Q: What does r2SCAN give for Y2Cu3AuGe4 in No. 115?
A: The unscreened plasma frequency is 4.46 eV, the rms electron group velocity at EF is 6.11 ×10⁵ m/s, the ρ·λ is 16.2 ×10⁻¹⁶ Ω m², the min. plasma freq. is 4.17 eV, the largest intraband plasma frequency is 4.59 eV and the ρλ along the most favorable axis is 15.3 ×10⁻¹⁶ Ω m².

Task: estimate the r2SCAN result for ordered LaPt2In0.5Al1.5 in No. 115.
Answer: unscreened plasma frequency 4.40 eV, rms electron group velocity at EF 4.74 ×10⁵ m/s, ρ·λ 12.9 ×10⁻¹⁶ Ω m², min. plasma freq. 2.52 eV, largest intraband plasma frequency 5.09 eV and ρλ along the most favorable axis 9.69 ×10⁻¹⁶ Ω m²

Q: What does r2SCAN give for Mn2CoPt5 in No. 55?
A: The unscreened plasma frequency is 3.56 eV, the rms electron group velocity at EF is 3.84 ×10⁵ m/s, the ρ·λ is 16.5 ×10⁻¹⁶ Ω m², the min. plasma freq. is 2.89 eV, the largest intraband plasma frequency is 3.87 eV and the ρλ along the most favorable axis is 14.0 ×10⁻¹⁶ Ω m².

Task: estimate the r2SCAN result for ordered Au7Sn0.5Ge0.5 in No. 38.
Answer: unscreened plasma frequency 5.93 eV, rms electron group velocity at EF 9.10 ×10⁵ m/s, ρ·λ 13.5 ×10⁻¹⁶ Ω m², min. plasma freq. 5.82 eV, largest intraband plasma frequency 5.99 eV and ρλ along the most favorable axis 12.7 ×10⁻¹⁶ Ω m²